Computed values

- the aqueous cleavage of the Si-Ge bond of Si(GeH3)(OH)2-GeH3 (a cluster model of SiGe) by OH⁻, 1 further explicit water, etchant at 1 mol/L, associative path: ωB97M-V/SMD//B3LYP-D4 (remark: this method missed its lab check; with so few waters the separated reactants lie too high, so the etchant seems too reactive) G(reactant complex) − G(separated reactants) at 25 °C -29.1 kJ/mol, G(TS1) − ΣG(isolated reactants) at 25 °C (Si–O bond formation and 2 H transfers) 22.6 kJ/mol, relative free energy ΔG of the adduct IM1 at 25 °C (separated reactants taken as zero) -31.1 kJ/mol, Gibbs free energy of TS2 (Si–Ge bond cleavage) relative to the separated reactants at 25 °C -30.1 kJ/mol, G_rel of intermediate 2 after bond scission and attachment of a new group to the center (25 °C, reference: separated reactants) -74.0 kJ/mol, G(TS3, H transfer) − G(isolated reactants) at 25 °C -52.3 kJ/mol